Calculated properties

| crystal | symmetry | theory | average volume per atom [Å³/atom] |
|---|---|---|---|
| Zr₃ScC₄ | I4/mmm | r2SCAN | 13.0 |